crystal & symmetry & method & calculated smallest direct gap [eV] & measured \\
\hline
zinc-blende magnesium selenide & F$\bar{4}$3m & HSEsol & 3.527 & band gap = 4.05 eV (zinc blende, 300 K) \\